r2SCAN on r2SCAN+rVV10 geometries gives a surface Hf atom (bonded to 6 O; 0.9 Å below the adsorbate-free surface's top heavy atom) beside reacted HCl (split into Cl (on Hf) and H (on O)) on bare monoclinic HfO2(001) (coverage 0.95 per nm²) (remark: the surface is metastable, as it has a lower form; other products may be lower) a Bader charge on Hf in the ground state of 2.65 e and a Hf Bader charge (core-hole state, incl. hole charge) of 2.79 e.